{"formula": "α-quartz silica", "sg": "P3_221, No. 154", "case": "Sn_{Si}-N_{O} pair, charge -1, atom: N with 1 Si at 1.64 Å and 1 Sn at 1.90 Å, part of the defect", "xc": "r2SCAN ΔSCF", "remark": "such values missed their lab check", "ΔEB(N 1s) relative to N_O (q = -1) [eV]": 0.57, "initial-state term of ΔEB(N 1s) (reference: N on the O site, defect charge -1) [eV]": 1.08, "final-state component of the N 1s CLS (vs. N_O with q = -1) [eV]": -0.51}
{"formula": "amorphous Si3N4 with 4.3 NH2 and 4.3 NH per nm²", "case": "N atom (bonded to 2 C and Zr, and to Si of the surface) of intact adsorbed Zr(NMe2)4, coverage 0.86 per nm²", "xc": "r2SCAN ΔSCF on r2SCAN+rVV10 geometries", "remark": "not checked against measurements; one small patch, and a learned potential made the glass; the surface is metastable, as it has a lower form; partly dissociated, with a bond stretched by over 18%; a bond of the surface opens", "ΔBE(N 1s) relative to N bound to 2 C and Zr in Zr(NMe2)4(g) [eV]": 0.61, "initial-state contribution to the N 1s core-level shift relative to N bonded to 2 C and Zr in gas-phase Zr(NMe2)4 [eV]": 1.46, "final-state (screening) part of the N 1s shift (relative to N bonded to 2 C and Zr in gaseous Zr(NMe2)4) [eV]": -0.85}